At the HSE06 level, wurtzite AlN with 12.5% Mg and 12.5% Zr on the cation sublattice (zero pressure, one Al36Mg6Zr6N48 SQS, single-domain state) (remark: not checked against measurements) shows a piezoelectric tensor element e33 of 2.47 C/m², a piezoelectric tensor element e31 of -0.74 C/m², a piezoelectric tensor element e15 of -0.27 C/m² and an effective piezoelectric stress coefficient e31,f of a clamped film of -1.97 C/m². According to r2SCAN+rVV10, the polar Pca2₁ phase of ZrO2 with 18.8 cat.% Bi and compensating vacancies on 4.69% of O sites (zero external stress, one Zr26Bi6O61 SQS supercell, one domain, index 1 for the long axis and 3 for the polar axis, pointing along P relative to fluorite) (remark: not checked against measurements; a more distorted form of the stress-free polar phase is lower) has a piezoelectric tensor element e33 of -1.19 C/m², a piezoelectric tensor element e31 of -1.85 C/m², a piezoelectric tensor element e32 of -2.09 C/m², a piezoelectric tensor element e15 of -0.43 C/m² and a piezoelectric tensor element e24 of 0.47 C/m². At the HSE06 level, zirconium-doped wurtzite AlN (6.25% of the cation sites) with 2.08% compensating cation vacancies (zero pressure, one Al44Zr3N48 SQS, single-domain state) (remark: not checked against measurements) shows a piezoelectric tensor element e33 of 2.13 C/m², a piezoelectric tensor element e31 of -0.61 C/m², a piezoelectric tensor element e15 of -0.28 C/m² and an effective piezoelectric stress coefficient e31,f of a clamped film of -1.38 C/m². At the HSE06 level, wurtzite Al0.67Sc0.33N with Mg on 8.33% of the cation sites and Hf on 8.33% of the cation sites (stress-free, one quasi-random Al24Sc16Hf4Mg4N48 cell, single domain) (remark: not checked against measurements) shows a piezoelectric tensor element e33 of 3.41 C/m², a piezoelectric tensor element e31 of -0.79 C/m², a piezoelectric tensor element e15 of -0.17 C/m² and an effective piezoelectric stress coefficient e31,f of a clamped film of -4.09 C/m². According to PBEsol, the polar Pca2₁ phase of ZrO2 with 3.12 cat.% Ba and compensating vacancies on 1.56% of O sites ((001) film, -3% biaxial strain, Zr31BaO63 SQS cell, single domain, axis 1 = long axis, axis 3 ∥ P (fluorite reference)) (remark: not checked against measurements; functionals disagree widely) has a piezoelectric tensor element e33 of -0.66 C/m². According to LDA, polar orthorhombic (Pca21) Hf0.5Zr0.5O2 with Sc on 6.25% of the cation sites and F on 3.12% of the anion sites (stress-free, one quasi-random Hf15Zr15Sc2O62F2 cell, single domain, axis 1 the long one and 3 along the polarization as counted from fluorite) (remark: not checked against measurements) has a piezoelectric tensor element e33 of -1.49 C/m², a piezoelectric tensor element e31 of -1.20 C/m², a piezoelectric tensor element e32 of -1.47 C/m², a piezoelectric tensor element e15 of -0.19 C/m² and a piezoelectric tensor element e24 of 0.67 C/m². According to r2SCAN+rVV10, wurtzite AlN with Sc on 41.7% of the cation sites (stress-free, one quasi-random Al28Sc20N48 cell, single domain) (remark: functionals disagree widely) has a piezoelectric tensor element e33 of 2.88 C/m². At the LDA level, Pca21-phase HfO2 doped with 3.12% La and 3.12% Gd (cation-site basis) and containing 1.56% compensating O vacancies (O-site basis) (zero external stress, one Hf30LaGdO63 SQS supercell, one domain, index 1 for the long axis and 3 for the polar axis, pointing along P relative to fluorite) (remark: not checked against measurements) shows a piezoelectric tensor element e33 of -1.59 C/m², a piezoelectric tensor element e31 of -1.16 C/m², a piezoelectric tensor element e32 of -1.50 C/m², a piezoelectric tensor element e15 of -0.13 C/m² and a piezoelectric tensor element e24 of 0.66 C/m². According to r2SCAN, wurtzite AlN with 8.33% Ca and 8.33% Hf on the cation sublattice ((0001)-oriented film at -1% biaxial strain, single Al40Ca4Hf4N48 special quasirandom structure, monodomain) (remark: not checked against measurements) has a piezoelectric tensor element e33 of 1.44 C/m², a piezoelectric tensor element e31 of -0.66 C/m², a piezoelectric tensor element e15 of -0.41 C/m² and an effective piezoelectric stress coefficient e31,f of a clamped film of -1.21 C/m². According to r2SCAN+rVV10, lanthanum-doped wurtzite ZnO (4.17% of the cation sites) with 2.08% compensating cation vacancies (zero pressure, one Zn45La2O48 SQS, single-domain state) (remark: not checked against measurements) has a piezoelectric tensor element e33 of 1.45 C/m², a piezoelectric tensor element e31 of -0.52 C/m², a piezoelectric tensor element e15 of -0.44 C/m² and an effective piezoelectric stress coefficient e31,f of a clamped film of -1.24 C/m². At the r2SCAN level, wurtzite GaN with 12.5% Be and 12.5% Si on the cation sublattice (zero pressure, one Ga36Be6Si6N48 SQS, single-domain state) (remark: not checked against measurements) shows a piezoelectric tensor element e33 of 0.44 C/m², a piezoelectric tensor element e31 of -0.33 C/m², a piezoelectric tensor element e15 of -0.22 C/m² and an effective piezoelectric stress coefficient e31,f of a clamped film of -0.44 C/m². At the LDA level, GaN (wurtzite), Gd content 16.7% of cation sites ((0001)-oriented film at -2% biaxial strain, single Ga40Gd8N48 special quasirandom structure, monodomain) (remark: not checked against measurements) shows a piezoelectric tensor element e33 of 0.80 C/m², a piezoelectric tensor element e31 of -0.67 C/m², a piezoelectric tensor element e15 of -0.50 C/m² and an effective piezoelectric stress coefficient e31,f of a clamped film of -0.98 C/m².